At the r²SCAN+rVV10 level, an isolated Pt adatom on Cu(111) under 3% biaxial tensile strain (remark: this method missed its lab check on metal adatoms) shows an adsorption energy from the free atom (negative if bound) of -4.777 eV.